Calculated properties

| compound | symmetry | system | theory | remark | result |
|---|---|---|---|---|---|
| Ag2AuPt (11-20) | P-6m2, #187 | 7.0 Å film | r2SCAN | - | surface energy 1.27 J m-2 |
| FeRuBa2O6 | Fm-3m, #225 | Ir-on-Fe substitution (Ir_Fe), 1 in 4 | PBEsol | not the ground state; doubtful | near-Fermi-level density of states (DOS, window half-width ≈ 0.4 eV) 0.461 states/eV per atom; net spin magnetic moment per cell 23.54 Bohr magnetons |
| Mg2SeTe | R-3m, #166 | - | LDA | - | bulk elastic modulus 60 GPa |
| InGa3N2As2 | R3m | C substituting for N (next to 3 Ga and 1 In), 1 in 8 | SCAN+rVV10 | doubtful: it includes the strain energy of another functional's geometry | substitutional energy 1.03 eV |